{"formula": "Co₆Zn₃SiGe₂", "sg": "Cmmm, No. 65", "xc": "r2SCAN", "atomic volume [Å3/atom]": 11.2}
{"formula": "HgIn2TeSe3", "sg": "Cm", "xc": "r2SCAN", "atomic volume [Å3/atom]": 31.2}
{"formula": "W₅MoN₆", "sg": "P6̄m2, No. 187", "xc": "BEEF-vdW", "atomic volume [Å3/atom]": 10.4}
{"formula": "Y₂Zr₄Pt₅Rh", "sg": "I4/mmm, No. 139", "xc": "HSE06", "atomic volume [Å3/atom]": 19.6}